With ωB97M-V/SMD//B3LYP-D4, we obtain for the reaction in water in which HO2⁻ retains its O–O bond while cleaving the In–O bond of an In(OH)2(H2O)-OIn(OH)2(H2O) cluster used to model In2O3 (pathway with the entering group first bound to the metal, at 1 M etchant with 3 more explicit waters) (remark: this method missed its lab check; includes the metal's uptake of water; the metal may hold too few waters; forms with a further bridge, which can be much lower, were left out) a G(reactant complex) − G(separated reactants) at 25 °C of -80.4 kJ mol⁻¹, a G_rel of the 1st TS (forming In–O bond, 25 °C, zero at separated reactants) of -61.6 kJ mol⁻¹, a free energy of intermediate 1 (bond not yet cleaved, new ligand other than water bound to the metal) at 25 °C with respect to the separated reactants of -70.3 kJ mol⁻¹, a free energy at 25 °C of the third activated complex (cleavage of the In-O bond) with the separated reactants taken as zero of -43.0 kJ mol⁻¹ and a free energy of the product complex with respect to the isolated reactants at 25 °C of -50.0 kJ mol⁻¹.
Calculations on aqueous-phase OH⁻ attack cleaving the Hf–N linkage of the HfF3-NH2 cluster representing an oxidized hafnium nitride surface (hydrolytic pathway, 1 M etchant, 3 added explicit waters) with LC-ωPBE-D3(BJ)/SMD//B3LYP-D4 (remark: this method missed its lab check; includes the metal's uptake of water; the metal may hold too few waters) yield a G(reactant complex) − G(separated reactants) at 25 °C of -198.8 kJ mol⁻¹, a Gibbs energy of activation Δ‡G from separated reactants (hafnium–nitrogen bond cleavage, T = 25 °C) of -142.5 kJ mol⁻¹ and a free energy of the product complex with respect to the isolated reactants at 25 °C of -191.4 kJ mol⁻¹.
With ωB97M-V/SMD//B3LYP-D4, we obtain for the cleavage by HF with HCl of the Si–O bond of Si(NH2)(OH)2–OSiH3, a silicon oxynitride cluster, in aqueous medium (microsolvated by 3 additional H2O, c(preassociated etchant) = 1 mol/L, associative path) (remark: this method missed its lab check) a G(reactant complex) − G(separated reactants) at 25 °C of -28.6 kJ mol⁻¹, a G_rel of the 1st TS (forming Si–F bond, 25 °C, zero at separated reactants) of -15.4 kJ mol⁻¹, a ΔG of the first intermediate (adduct) vs. separated reactants at 25 °C of -51.9 kJ mol⁻¹, a TS2 free energy referenced to the free reactants (H-transfer step, T = 25 °C) of -28.9 kJ mol⁻¹, a ΔG of the second intermediate vs. separated reactants (adduct, 25 °C) of -29.1 kJ mol⁻¹ and a free energy at 25 °C of the third activated complex (cleavage of the Si-O bond) with the separated reactants taken as zero of -16.0 kJ mol⁻¹.
Calculations on the oxidative attack of aqueous ClO⁻ on the Si–Ge bond of the SiH(GeH3)2–GeH3 cluster model of SiGe (3 additional explicit water molecules, 1 M etchant, stepwise oxidation) with ωB97M-V/C-PCM//B3LYP-D4 (remark: this method missed its lab check) yield a G(reactant complex) − G(separated reactants) at 25 °C of 41.3 kJ mol⁻¹, a G_rel of the 1st TS (forming Si–O bond, 25 °C, zero at separated reactants) of 41.0 kJ mol⁻¹, a Gibbs free energy change for forming the intermediate adduct from the separated reactants at 25 °C of 38.0 kJ mol⁻¹, a Gibbs energy of TS II relative to the separated reactants, Ge–O bond formation, Si–Ge bond cleavage and O–Cl bond cleavage, 25 °C of 58.8 kJ mol⁻¹ and a free energy of the product complex with respect to the isolated reactants at 25 °C of -361.4 kJ mol⁻¹.
With ωB97M-V/SMD//B3LYP-D4, we obtain for the aqueous cleavage of the Y-O bond of YF2(H2O)-OY(OH)2(H2O) (a cluster model of Y2O3) by H3PO4 (3 further explicit waters, etchant at 1 mol/L, a path on which the metal first binds the new group) (remark: this method missed its lab check; includes the metal's uptake of water; the metal may hold too few waters; forms with a further bridge, which can be much lower, were left out) a G(reactant complex) − G(separated reactants) at 25 °C of -142.8 kJ mol⁻¹, a G_rel of the 1st TS (forming Y–O bond, 25 °C, zero at separated reactants) of -138.9 kJ mol⁻¹, a free energy of intermediate 1 (bond not yet cleaved, new ligand other than water bound to the metal) at 25 °C with respect to the separated reactants of -181.3 kJ mol⁻¹, a free energy of the second transition state (formation of the Y–O bond) relative to the isolated reactants at 25 °C of -166.9 kJ mol⁻¹, a Gibbs free energy of the second intermediate (bond intact, new non-water ligand on the metal) relative to the separated reactants at 25 °C of -188.2 kJ mol⁻¹ and a free energy of the product complex with respect to the isolated reactants at 25 °C of -146.2 kJ mol⁻¹.
Calculations on wet H3PO4 etching of the Si–O bond in Si(CH3)2–O of the cyclic organosilicate low-k model Si(CH3)2O(SiH2O), aqueous (3 additional explicit H₂O, etchant at 1 mol L⁻¹, associative reaction path) with PBE0-D3(BJ)/SMD//B3LYP-D4 (remark: this method missed its lab check) yield a G(reactant complex) − G(separated reactants) at 25 °C of 21.0 kJ mol⁻¹, a G_rel of the 1st TS (forming Si–O bond, 25 °C, zero at separated reactants) of 31.5 kJ mol⁻¹, a ΔG of the first intermediate (adduct) vs. separated reactants at 25 °C of 26.9 kJ mol⁻¹, a ΔG of the second intermediate vs. separated reactants (adduct, 25 °C) of 46.7 kJ mol⁻¹, a free energy at 25 °C of the third activated complex (cleavage of the Si-O bond) with the separated reactants taken as zero of 51.5 kJ mol⁻¹ and a free energy of the product complex with respect to the isolated reactants at 25 °C of -89.3 kJ mol⁻¹.
With LC-ωPBE-D3(BJ)/SMD//B3LYP-D4, we obtain for the aqueous cleavage of the Si-Si bond of Si(OH)-Si at a corner of a ten-atom cage cut from silicon and capped with H, as on a (111) face (a cluster model of silicon) by water (helped by H3PO4) (3 additional explicit H₂O, etchant at 1 mol L⁻¹, associative reaction path) (remark: this method missed its lab check) a G(reactant complex) − G(separated reactants) at 25 °C of 6.5 kJ mol⁻¹, a ΔG‡(TS1) vs. separated reactants (Si–O formation + H transfer, 25 °C) of 91.9 kJ mol⁻¹, a ΔG of the first intermediate (adduct) vs. separated reactants at 25 °C of 96.2 kJ mol⁻¹, a ΔG(separated reactants → Int2) at 25 °C, with the bond cleaved and a new substituent on the central atom of 119.2 kJ mol⁻¹ and a free energy of the product complex with respect to the isolated reactants at 25 °C of -39.6 kJ mol⁻¹.
Calculations on the aqueous InCl2(H2O)-OIn(OH)2(H2O) + H3PO4 reaction (In–O cleavage, In2O3 cluster model) (pathway with the entering group first bound to the metal, at 1 M etchant with 3 more explicit waters) with r2SCAN-D4/SMD//B3LYP-D4 (remark: this method missed its lab check; includes the metal's uptake of water; the metal may hold too few waters; forms with a further bridge, which can be much lower, were left out) yield a G(reactant complex) − G(separated reactants) at 25 °C of -64.6 kJ mol⁻¹, a free energy at 25 °C of the intermediate with the bond unbroken and a new non-aqua ligand on the metal centre, relative to the isolated reactants of -108.2 kJ mol⁻¹, a Gibbs free energy of TS2 (In–O bond cleavage with H transfer) relative to the separated reactants at 25 °C of -76.8 kJ mol⁻¹ and a free energy of the product complex with respect to the isolated reactants at 25 °C of -90.0 kJ mol⁻¹.